{"compound": "FeS₂ (100) covered by Cu (100)", "method": "r²SCAN+rVV10", "remark": "this method failed a lab check: work of separation", "interface separation energy [J m-2]": 1.76}
{"compound": "I4/mmm Ba2ZnN2(001) on R-3m RbLaSe2(10-14)", "method": "r²SCAN+rVV10 with HSE06 band edges", "valence band offset ΔEv (positive if lower in RbLaSe₂) [eV]": 0.860, "conduction band offset ΔEc (positive if lower in RbLaSe₂) [eV]": -0.826}
{"compound": "TaON (100) covered by SrSi₆N₈ (010)", "method": "r²SCAN+rVV10", "interface separation energy [J m-2]": 2.11, "shortest interatomic distance across the interface [angstrom]": 1.64, "interface dipole potential step ΔV [eV]": -0.0917}
{"compound": "TaGa", "space_group": "P4/mmm", "method": "r2SCAN", "theoretical bandgap [eV]": 0.00}
{"compound": "K₂O (111) grown on WSe₂ (0001)", "method": "r²SCAN+rVV10 with HSE06 band edges", "valence band offset ΔEv (positive if lower in WSe₂) [eV]": 0.460, "conduction band offset ΔEc (positive if lower in WSe₂) [eV]": 2.26}
{"compound": "F-43m ZnTe(110) on Pnma SnSe(100)", "method": "r²SCAN+rVV10", "interface separation energy [J m-2]": 0.250, "shortest interatomic distance across the interface [angstrom]": 3.61, "interface dipole potential step ΔV [eV]": 0.0181}
{"compound": "Zr (0001)/Lu₂O₃ (110) stack", "method": "r²SCAN+rVV10 with HSE06 band edges", "remark": "this method failed a lab check: a barrier's change between two metals on one substrate", "n-type SBH [eV]": 1.18, "p-type SBH [eV]": 4.54}
{"compound": "TaSe₂/single-layer InSe junction", "method": "r²SCAN+rVV10 with HSE06 band edges", "remark": "this method failed a lab check: a barrier's change between two contacts, against spectra", "n-type SBH [eV]": 1.40, "p-type SBH [eV]": 1.01}
{"compound": "Pd(111) on La2SiO5(100) (X1 oxyorthosilicate structure)", "method": "r²SCAN+rVV10", "remark": "this method failed a lab check: a work of adhesion's change between two substrates", "work of interfacial separation per unit area [J m-2]": 1.14, "adhesion work (no more than twice the surface energy of the metal) [J m-2]": 1.14, "θc [°]": 114}
{"compound": "corundum-structured Al₂O₃ (112̄0) covered by Al₃Sc (111)", "method": "r²SCAN+rVV10", "interfacial distance [angstrom]": 1.70}
{"compound": "amorphous Al0.9Si0.1O1.55 on 4H-SiC", "method": "r²SCAN with hybrid band edges", "remark": "a learned potential made the glass", "valence band offset ΔEv (positive if lower in Al₀.₉Si₀.₁O₁.₅₅) [eV]": 3.15}
{"compound": "Ag₃Sn (100)/K₂S (111) stack", "method": "r²SCAN+rVV10 with HSE06 band edges", "remark": "this method failed a lab check: a barrier's change between two metals on one substrate", "n-type SBH [eV]": 1.84, "p-type SBH [eV]": 1.52}
{"compound": "vertical ZrSeS/BiTeI heterostructure of monolayers", "method": "r²SCAN+rVV10", "interface binding energy [meV/Å²]": 11.6, "interlayer distance [angstrom]": 3.52, "potential step due to the interface dipole [eV]": 0.0709}
{"compound": "BaO (100) covered by TiO₂ (110) [P4₂/mnm], fit 2", "method": "r²SCAN+rVV10", "interface separation energy [J m-2]": 0.505, "shortest interatomic distance across the interface [angstrom]": 2.85, "interface dipole potential step ΔV [eV]": 1.64}
{"compound": "InGaAs (In fraction 0.125)–GaAsP (P fraction 0.4375) heterointerface on a (001) GaAs substrate", "method": "HSE06 + spin-orbit coupling", "conduction band offset ΔEc (positive if lower in In₀.₁₂₅Ga₀.₈₇₅As) [eV]": 0.397, "valence band offset ΔEv (positive if lower in GaAs₀.₅₆₂₅P₀.₄₃₇₅) [eV]": 0.186, "theoretical band gap of In₀.₁₂₅Ga₀.₈₇₅As [eV]": 1.09, "theoretical band gap of GaAs₀.₅₆₂₅P₀.₄₃₇₅ [eV]": 1.67}
{"compound": "Ir3Be on amorphous SiO2", "method": "r2SCAN", "remark": "a learned potential made the glass", "gate electrode EWF [eV]": 4.60, "work function of the metal surface exposed by separating the interface [eV]": 4.70, "work of adhesion Wad for rigid separation [J m-2]": 1.48}